{"compound": "WV3C2N2", "space_group": "P-6m2, hexagonal", "method": "LDA", "electronic DOS in a window of about ±0.2 eV centered on the Fermi energy [states/eV per atom]": 0.736, "highest spin moment of any atom [μ_B]": 0.000}
{"compound": "PtAu5", "space_group": "P-62m, hexagonal", "system": "-3% uniaxial strain along [1-100]", "method": "r2SCAN", "electronic DOS in a window of about ±0.2 eV centered on the Fermi energy [states/eV per atom]": 0.307, "uniaxial stress (tension positive) [GPa]": -5.236}
{"compound": "IrNi4Ag", "space_group": "P3m1, trigonal", "method": "PBEsol+SOC", "electronic DOS in a window of about ±0.2 eV centered on the Fermi energy [states/eV per atom]": 1.661, "highest spin moment of any atom [μ_B]": 0.670, "maximum absolute m_orb over all atomic sites [μ_B]": 0.072}
{"compound": "Cr2B", "space_group": "I4/mcm, tetragonal", "system": "+1% biaxial strain in the (001) plane", "method": "HSE06", "electronic DOS in a window of about ±0.2 eV centered on the Fermi energy [states/eV per atom]": 0.374, "strain-induced change in total energy [meV/atom]": 3.348, "average in-plane normal stress (+ tensile, − compressive) [GPa]": 5.919}
{"compound": "MoAs2", "space_group": "Cmc2_1, orthorhombic", "system": "-1% biaxial strain in the (001) plane", "method": "AM05", "electronic DOS in a window of about ±0.2 eV centered on the Fermi energy [states/eV per atom]": 0.200}
{"compound": "MoZrW2C4", "space_group": "P2/m, monoclinic", "method": "r2SCAN", "electronic DOS in a window of about ±0.2 eV centered on the Fermi energy [states/eV per atom]": 0.445, "Voigt–Reuss–Hill shear modulus [GPa]": 195.3, "polycrystalline Young's modulus (Hill) [GPa]": 489.4, "Poisson's ratio ν_H in the Hill approximation": 0.253, "polycrystalline P-wave velocity [km s⁻¹]": 7.179, "polycrystalline shear wave velocity [km s⁻¹]": 4.127}
{"compound": "Mo2Pt3", "space_group": "P3m1, trigonal", "system": "at 12 GPa", "method": "SCAN", "electronic DOS in a window of about ±0.2 eV centered on the Fermi energy [states/eV per atom]": 0.786}
{"compound": "W3Pt", "space_group": "Pm-3n, cubic", "system": "+2% biaxial strain in the (001) plane, other dimensions held", "method": "PBEsol", "electronic DOS in a window of about ±0.2 eV centered on the Fermi energy [states/eV per atom]": 0.943, "strain-induced change in total energy [meV/atom]": 28.59, "average in-plane normal stress (+ tensile, − compressive) [GPa]": 14.09}
{"compound": "CoCu8", "space_group": "I4/mmm, tetragonal", "method": "OFR2", "electronic DOS in a window of about ±0.2 eV centered on the Fermi energy [states/eV per atom]": 0.403, "DOS spin polarization near E_F [%]": -24.21, "highest spin moment of any atom [μ_B]": 1.559}
{"compound": "Ti4O5", "space_group": "I4/m", "system": "-1% biaxial strain in the (001) plane", "method": "r2SCAN", "electronic DOS in a window of about ±0.2 eV centered on the Fermi energy [states/eV per atom]": 0.397, "strain-induced change in total energy [meV/atom]": 3.145, "average in-plane normal stress (+ tensile, − compressive) [GPa]": -5.234}
{"compound": "Zr2MoGe2Si4", "space_group": "C222", "method": "mBEEF", "electronic DOS in a window of about ±0.2 eV centered on the Fermi energy [states/eV per atom]": 0.265}
{"compound": "PdAu4", "space_group": "Immm, orthorhombic", "method": "vdW-DF-cx", "electronic DOS in a window of about ±0.2 eV centered on the Fermi energy [states/eV per atom]": 0.347}
{"compound": "dhcp Al", "system": "+0.75% biaxial strain in the (0001) plane", "method": "LDA", "electronic DOS in a window of about ±0.2 eV centered on the Fermi energy [states/eV per atom]": 0.395, "average Fermi velocity [10⁵ m/s]": 13.01, "strain-induced change in total energy [meV/atom]": 1.032, "average in-plane normal stress (+ tensile, − compressive) [GPa]": 1.279}
{"compound": "Ba2V2O5", "space_group": "P4/mmm, tetragonal", "method": "r2SCAN-L", "electronic DOS in a window of about ±0.2 eV centered on the Fermi energy [states/eV per atom]": 0.457}
{"compound": "NbS2", "space_group": "P-6m2, hexagonal", "system": "at 1 GPa", "method": "TM", "electronic DOS in a window of about ±0.2 eV centered on the Fermi energy [states/eV per atom]": 0.887, "average Fermi velocity [10⁵ m/s]": 2.375}
{"compound": "InGaBi2", "space_group": "I-42d, tetragonal", "system": "+2.4% biaxial strain in the (001) plane", "method": "r2SCAN", "electronic DOS in a window of about ±0.2 eV centered on the Fermi energy [states/eV per atom]": 0.057, "strain-induced change in total energy [meV/atom]": 6.396, "average in-plane normal stress (+ tensile, − compressive) [GPa]": 1.199}
{"compound": "LaZn2SbAs", "space_group": "P4/nmm", "method": "HSE06", "electronic DOS in a window of about ±0.2 eV centered on the Fermi energy [states/eV per atom]": 0.313}
{"compound": "Ni2AuIn4", "space_group": "R-3m", "method": "PBEsol", "electronic DOS in a window of about ±0.2 eV centered on the Fermi energy [states/eV per atom]": 0.482, "Voigt–Reuss–Hill shear modulus [GPa]": 29.10, "polycrystalline Young's modulus (Hill) [GPa]": 79.23, "second-order elastic constant C11 [GPa]": 119.5, "second-order elastic constant C12 [GPa]": 81.27, "second-order elastic constant C13 [GPa]": 79.45}
{"compound": "Ca2Pt6Si", "space_group": "C2/m, monoclinic", "method": "HISS", "electronic DOS in a window of about ±0.2 eV centered on the Fermi energy [states/eV per atom]": 0.249}
{"compound": "LiTmNiSn", "space_group": "F-43m, cubic", "method": "r2SCAN", "electronic DOS in a window of about ±0.2 eV centered on the Fermi energy [states/eV per atom]": 2.212, "average Fermi velocity [10⁵ m/s]": 0.530, "DOS spin polarization near E_F [%]": -91.29, "highest spin moment of any atom [μ_B]": 1.621}
{"compound": "ZrPoTe", "space_group": "P6_3mc, hexagonal", "method": "TM", "electronic DOS in a window of about ±0.2 eV centered on the Fermi energy [states/eV per atom]": 0.354}
{"compound": "PbSiGe2", "space_group": "Pmm2, orthorhombic", "method": "PBEsol", "electronic DOS in a window of about ±0.2 eV centered on the Fermi energy [states/eV per atom]": 0.125}
{"compound": "W2CoPd4Cu", "space_group": "P4/mmm", "method": "PBEsol", "electronic DOS in a window of about ±0.2 eV centered on the Fermi energy [states/eV per atom]": 1.362, "DOS spin polarization near E_F [%]": 14.30, "highest spin moment of any atom [μ_B]": 0.903}
{"compound": "FeAlSn", "space_group": "I4mm, tetragonal", "system": "on the lattice of FeAlGe", "method": "SCAN", "electronic DOS in a window of about ±0.2 eV centered on the Fermi energy [states/eV per atom]": 0.147, "DOS spin polarization near E_F [%]": 99.50, "highest spin moment of any atom [μ_B]": 1.155}
{"compound": "Lu3PBi2", "space_group": "P-3m1, trigonal", "system": "-2.25% biaxial strain in the (0001) plane, other dimensions held", "method": "HSE06", "electronic DOS in a window of about ±0.2 eV centered on the Fermi energy [states/eV per atom]": 0.165}
{"compound": "Zn2GeVP4", "space_group": "I-4, tetragonal", "method": "r2SCAN", "electronic DOS in a window of about ±0.2 eV centered on the Fermi energy [states/eV per atom]": 0.163, "DOS spin polarization near E_F [%]": 100, "highest spin moment of any atom [μ_B]": 1.101}
{"compound": "FeCo2Pt5", "space_group": "Cmmm", "method": "PBEsol", "electronic DOS in a window of about ±0.2 eV centered on the Fermi energy [states/eV per atom]": 1.164, "DOS spin polarization near E_F [%]": -44.16, "highest spin moment of any atom [μ_B]": 3.003}
{"compound": "Ti2HfIr2CoAl2", "space_group": "P-4m2, tetragonal", "method": "r2SCAN", "electronic DOS in a window of about ±0.2 eV centered on the Fermi energy [states/eV per atom]": 0.568, "Voigt–Reuss–Hill shear modulus [GPa]": 76.10, "polycrystalline Young's modulus (Hill) [GPa]": 201.4, "second-order elastic constant C11 [GPa]": 285.4, "second-order elastic constant C12 [GPa]": 137.6, "second-order elastic constant C13 [GPa]": 165.5}
{"compound": "NiAs-type PtSn", "system": "+0.75% biaxial strain in the (11-20) plane", "method": "BLYP", "electronic DOS in a window of about ±0.2 eV centered on the Fermi energy [states/eV per atom]": 0.393, "average Fermi velocity [10⁵ m/s]": 9.129}
{"compound": "Nb2Ta5", "space_group": "I4/mmm", "method": "MGGAC", "electronic DOS in a window of about ±0.2 eV centered on the Fermi energy [states/eV per atom]": 1.315}
{"compound": "VWB4", "space_group": "Pmmm, orthorhombic", "system": "-2% uniaxial strain along [100]", "method": "r2SCAN+SOC", "electronic DOS in a window of about ±0.2 eV centered on the Fermi energy [states/eV per atom]": 0.429, "strain-induced change in total energy [meV/atom]": 6.090, "uniaxial stress (tension positive) [GPa]": -11.92}
{"compound": "TiRh4Al5", "space_group": "P4/mmm, tetragonal", "system": "-1.5% biaxial strain in the (001) plane", "method": "r2SCAN", "electronic DOS in a window of about ±0.2 eV centered on the Fermi energy [states/eV per atom]": 0.309, "strain-induced change in total energy [meV/atom]": 5.200, "average in-plane normal stress (+ tensile, − compressive) [GPa]": -3.973}